{"compound": "β-MoB2", "method": "r2SCAN", "energy of formation [eV/atom]": -0.4, "measured": "MoB2 (hexagonal, P6/mmm): formation enthalpy -96.2 kJ/mol (298 K)"}